Calculated properties

amorphous InZnO_x (In/Zn = 2/1), O atom (bonded to 3 In at 2.06 to 2.15 Å), defect-free, quenched sample 7 by r²SCAN with semicore states (remark: such values missed their lab check; a learned potential made the glass) => electric quadrupole coupling constant C_Q of the O-17 nucleus 3.99 MHz
Mo(110) with a 0.5 ML p(2×1) O overlayer in threefold hollow sites, reaction Hf(NMe2)4 → Hf(NMe2)3* + NMe2* (dissociative adsorption), 1.12 nm² cell by r²SCAN+rVV10 => zero-point energy correction to the reaction energy from the separated reactants to the product 0.03 eV
hydroxylated bixbyite Y₂O₃(111) substrate with 3.1 × 10¹⁴ bridging OH groups/cm², surface Y atom (bonded to 5 O, and to N of the adsorbate; 1.3 Å below the adsorbate-free surface's top heavy atom; one of 2 alike) beside the adsorbed product of the step O-H* + Ti(NMe2)4 → O-Ti(NMe2)3* + HNMe2, coverage 0.52 per nm² by PBEsol ΔSCF on r²SCAN+rVV10 geometries (remark: its lab check passed, but had no case like this; its calibration, in a metal, may not carry over; the product may have lower forms; less sure for a transition metal in a compound) => binding energy Eb of the yttrium 3d5/2 level with respect to the vacuum level of the surface without adsorbates (calibrated to one measured line) 159.96 eV
Zn₂SnO₄ (P₄₁₂₂) with Mo at 1.5×10²¹ cm⁻³ on 12.5% of Sn sites, periodic array of neutral dopants, at the undoped r2SCAN lattice, no spin-orbit coupling by r²SCAN (remark: not checked against measurements) => fraction of the conduction band edge state on molybdenum 1.6 %, CBM exchange splitting ΔEex (minority − majority) 0.017 eV
HfO₂(1̄11) (monoclinic, fluorinated, 18.3 F/nm²), one impact of a neutral 5 eV Cl atom, incident along the normal, aimed at a point 0.1 Å from the highest Hf atom, on a line that passes 0.54 Å from F 1.8 Å above the top and 0.10 Å from Hf at the top, slab at 0 K, depths below the host's highest atom, negative above it by r²SCAN molecular dynamics (remark: one trajectory, not a mean) => distance of the incident particle from the nearest target atom 1.3 fs into the simulation 3.23 Å, distance of the incident particle from the nearest target atom 13.3 fs into the simulation 2.60 Å, distance of the incident particle from the nearest target atom 25.4 fs into the simulation 2.00 Å, distance of the incident particle from the nearest target atom 35.6 fs into the simulation 1.75 Å, distance of the incident particle from the nearest target atom 42.8 fs into the simulation 1.88 Å, distance of the incident particle from the nearest target atom 72 fs into the simulation 2.70 Å
silicon (001) (clean, 2x1 reconstruction), band of the rock of SnH3 bonded to Ge (2 modes per cell) at the reacting site after the step SnH4(g) → SnH3* + H* (at neighbouring atoms of two dimers in one row (bare Ge and bare Ge)), 2.4 nm² cell by rev-vdW-DF2 (remark: the product may have lower forms) => intensity-weighted average harmonic wavenumber 360 1/cm
a 4-atom Fe cluster on bare RuAl(110), unreacted with the surface by RPBE (remark: the same calculation in r2SCAN+rVV10 missed its lab check) => heaped or upright form energy, taken relative to the flat-lying form 1.12 eV
a Si dangling bond (backed by three O) near the interface of SiO2 on Si(001), 3.1 Å into the amorphous SiO2 from interface 1, total charge 0, reaction: Si-Cl + H2O → Si-OH + HCl by r²SCAN+rVV10 (remark: one path at one site in one model; the top is that of the reactants' approach, before the bond breaks; the products have a lower arrangement; not checked against measurements) => reverse barrier 0.91 eV
Si dangling bond back-bonded to three C atoms near the Al₂O₃/4H-SiC(0001) interface, 0.8 Å into the 4H-SiC from interface 1, the Si face, (0001), of 4H-SiC against Al2O3, total charge 0, reaction: Si• + HCl → Si-Cl + H by LC-ωPBE (remark: one path at one site in one model; not checked against measurements) => reaction energy for infinitely separated reactants and products 0.13 eV
the reaction CH3CH(CH3)OH* → CH3C(CH3)OH* + H* on Ru(0001) precovered with 1.9 (Cp) per nm², 1.59 nm² cell by harmonic transition-state theory on r²SCAN+rVV10//rev-vdW-DF2 (remark: the same calculation in rev-vdW-DF2 missed its lab check on clean surfaces' barriers; may be too fast, as any rise to the separated fragments isn't counted) => log10 of the forward rate constant in s⁻¹ at 200 °C 3.8, log10 of the forward rate constant in s⁻¹ at 300 °C 5.3, log10 of the forward rate constant in s⁻¹ at 400 °C 6.3
encounter complex in the gas-phase protolytic reaction of GaF₃ with CH₃CH₂OH yielding Ga(CH₃CH₂O)F₂ and HF, singlet by ωB97X-D3(BJ) => H–F separation for the bond created by the reaction 2.60 Å, H–F Mayer BO (bond made in the reaction) 0.00
diffusion of the interstitial O along the coincidence interface of tetragonal MoSi2(110) with Ti-terminated TiN(111), matched at 4:9 surface cells, rotated by 0.1°, TiN strained by 0.9% and 0.6% by GGA-PBEsol (remark: the same calculation in r2SCAN missed its lab check; an idealized interface) => migration barrier along [1̄11] 1.57 eV, migration barrier in the plane, perpendicular to [1̄11] 1.57 eV, minimum migration barrier over directions, relative to the bulk value 0.70 eV, migration barrier in the easiest direction minus the bulk's, plus the segregation energy -2.88 eV
zinc-blende indium phosphide [F4̄3m], (Hᵢ–V_P) defect complex, charge +1, spin 1/2, about Cs symmetry, nucleus: P with 4 In at 2.55 to 2.60 Å, 2.6 Å from the atom with the most spin by r²SCAN on HSE06 geometries (remark: this charge is never the stable one) => ∫(ρ↑ − ρ↓) dV over the atom's Voronoi cell 0.048 electrons
wurtzite aluminum nitride, (Hᵢ–Ca_Al) defect complex, charge 0, Cs symmetry, local vibrational mode: the highest of 3, mainly a stretch of N-H by r²SCAN => v = 0 → 1 transition wavenumber in this mode's one-dimensional anharmonic potential 3216 1/cm, first-overtone band position including anharmonicity 6270 1/cm, anharmonic fundamental ν01 after H → D isotopic substitution 2377 1/cm, ν(H)/ν(D) (anharmonic) 1.353, percentage change in wavenumber from harmonic to anharmonic -4.6 %
OH-terminated SiO₂(101) (α-cristobalite, single silanols, 4.9 OH nm⁻²), etch step (*O)SnF3 + H2O(g) → *OH + SnF3(OH)(g) (H2O breaking the last Sn-O back bond; once the site has reacted with 2 HF; Sn in place of the reacting Si atom; the site also has a dative bond to *OH), 1.63 nm² cell by rev-vdW-DF2//r²SCAN+rVV10 (remark: not checked against measurements; other bonds change too) => energy of reaction for infinitely separated reactants and products 1.13 eV, ΔE (separated reactants → adsorbed products) -0.42 eV
4H-SiC(0001), with one H on each top Si atom, recoil ejection of C from the surface, kick 50° from the outward normal at a random open azimuth to the C atom, which has 4 C-Si bonds to the surface and lies 2.10 Å below the highest atom, 0.98 nm² cell at 0 K, one trajectory after a recoil of 21.06 eV by r²SCAN molecular dynamics => atomic-sphere magnetic moment of the C at t = 4.67 fs 0.00 μ_B, atomic-sphere magnetic moment of the C at t = 10.02 fs 0.05 μ_B, atomic-sphere magnetic moment of the C at t = 16.2 fs 0.10 μ_B, atomic-sphere magnetic moment of the C at t = 22.5 fs 0.73 μ_B, atomic-sphere magnetic moment of the C at t = 28.93 fs 0.52 μ_B, atomic-sphere magnetic moment of the C at t = 37.51 fs 0.74 μ_B